We ran transition-state theory on PBEsol with r2SCAN+rVV10's prefactor on a single Ti adatom at an A step (with a square microfacet) of Cu(111) (remark: the same calculation in r2SCAN+rVV10 missed its lab check on barriers; the adatom is metastable, as it's lower once it enters or rearranges the surface) and found that its jump rate per path over the step edge to the lower terrace at 25 °C is 0.00013 s⁻¹, its jump rate per path over the step edge to the lower terrace at 100 °C is 0.22 s⁻¹, its jump rate per path over the step edge to the lower terrace at 250 °C is 1100 s⁻¹ and its jump rate per path over the step edge to the lower terrace at 400 °C is 120000 s⁻¹.

We ran transition-state theory on PBEsol on a lone Mg adatom at a step of Rh(100) whose edge runs along a close-packed row (remark: the same calculation in r2SCAN+rVV10 missed its lab check on barriers) and found that its jump rate per path over the step edge to the lower terrace at 25 °C is 0.0017 s⁻¹, its jump rate per path over the step edge to the lower terrace at 100 °C is 2.2 s⁻¹, its jump rate per path over the step edge to the lower terrace at 250 °C is 8000 s⁻¹ and its jump rate per path over the step edge to the lower terrace at 400 °C is 740000 s⁻¹.